First-principles data

r2SCAN+rVV10 predicts that amorphous La$_{0.5}$Nb$_{0.19}$Hf$_{0.17}$Bi$_{0.14}$O$_{1.775}$ (remark: a learned potential made the glass) has a constant-volume specific heat (harmonic approximation, 500 K) of 0.363 J/g·K and a constant-volume specific heat (harmonic approximation, 600 K) of 0.372 J/g·K.